Simulation summary

As₈Se₉ in R3̄m, No. 166
functional: r2SCAN+rVV10
remark: has imaginary modes; may be too low, without LO-TO splitting
highest phonon frequency: 283 cm-1